Calculated properties

[r2SCAN meta-GGA] hexagonal Ti6BP2 [P-62m, hexagonal]: calculated band gap = 0.0 eV
[HSE06 hybrid DFT] BiZnO2Cl [P21/m]: calculated band gap = 4.6 eV
[r2SCAN+rVV10] orthorhombic CaInBi [Pnma, orthorhombic]: mean imaginary dielectric constant ε₂ due to interband transitions at wavelengths of 800 to 2500 nm = 21
[r2SCAN+U] monoclinic Li2CoBr4 [P2/m, monoclinic]: E_hull = 6 meV/atom, ρ_calc = 4.04 g/cm³
[r2SCAN meta-GGA] orthorhombic K2BiWO4(PO4) [Ibca, orthorhombic]: shear modulus G = 19.4 GPa, E-modulus = 51.8 GPa, lateral contraction ratio ν = 0.34, ρ_calc = 4.81 g/cm³, bulk modulus of elasticity = 52.5 GPa, A_U = 2.7
[r2SCAN meta-GGA] Y4Cu3Ga [Pmm2]: d_NN(Cu–Cu) = 2.62 Å, shortest Cu–Ga distance = 2.67 Å, shortest Y–Cu distance = 2.86 Å
[r2SCAN meta-GGA] Mg3PtN [Pm-3m]: C11 = 188 GPa, C12 = 65.9 GPa, C44 = 64.1 GPa
[r2SCAN+rVV10] hexagonal NaSrP [P-62m, hexagonal]: basal-plane hole effective mass = 1.6 m0, hole effective mass along c = 0.22 m0
[r2SCAN meta-GGA] tetragonal Sr2Co3RuGe4 [P-4m2, tetragonal]: occupation n_3d per Co atom = 7.9, occupied Co 3d band center relative to the Fermi level = -1.88 eV, occupation n_4d per Ru atom = 7.6, occupied Ru 4d band center relative to the Fermi level = -2.42 eV, occupation n_4s per Ge atom = 1.5, occupied Ge 4s band center relative to the Fermi level = -8.92 eV
[r2SCAN+U] CuOsF6 [P-1]: maximum sphere-projected spin moment = 1.05 μ_B
[r2SCAN+U] RbPb2MoF8 [P2/m]: electron effective mass m_e* at 7° from a = 0.67 m0, electron effective mass in a direction tilted 7 degrees from the perpendicular to the ab plane = 0.84 m0, electron effective mass along b = 1.3 m0
[r2SCAN meta-GGA] tetragonal Pd3PtSe4 [P4_2/m, tetragonal]: average Bader volume of Pd = 19.4 Å³, average Bader volume of Pt = 20.7 Å³, average Bader volume of Se = 20.5 Å³
[r2SCAN meta-GGA] cubic CaYZnIn [F-43m, cubic]: R(450 nm) = 61 %, R(550 nm) = 56 %, R(633 nm) = 51 %, R(650 nm) = 50 %
[r2SCAN meta-GGA] orthorhombic Cu2MgSiSe2S2 [Fmm2, orthorhombic]: principal EFG component V_zz at the S site = 10.3 ×10²¹ V/m², (V_xx − V_yy)/V_zz at the S site = 0.36, S quadrupolar coupling constant C_Q (absolute value) = 17.4 MHz, highest pure quadrupole resonance frequency of sulfur = 8.86 MHz
[r2SCAN meta-GGA] monoclinic Sr10Ca [C2/m, monoclinic]: Sr 4d PDOS at E_F (states/eV/Sr atom) = 0.54, Ca 3d PDOS at E_F (states/eV/Ca atom) = 0.33
[r2SCAN+rVV10] trigonal Li2PuBr6 [P-31c, trigonal]: size of the spin moment per plutonium atom with spin-orbit interaction included = 3.82 μ_B, total spin moment M_spin with spin–orbit coupling (SOC) = 3.88 μB per formula unit